{"compound": "CaCu6O8", "space_group": "Fm-3m", "method": "r²SCAN", "Ca-site Vzz [×10²¹ V/m²]": 0.36, "electric field gradient asymmetry η at the calcium nucleus": 0.79, "Ca NQCC (absolute value) [MHz]": 0.357, "highest ν_NQR(Ca) [MHz]": 0.071, "Cu-site Vzz [×10²¹ V/m²]": -1.76, "electric field gradient asymmetry η at the copper nucleus": 0.63}
{"compound": "CeBiCl6", "space_group": "C2/m", "method": "r2SCAN+rVV10", "valence band effective density of states Nv at room temperature [cm^-3]": 3.4e+21, "splitting between the top valence band and the next same-spin band [eV]": 2.14, "absolute VBM↑–VBM↓ separation [eV]": 2.13}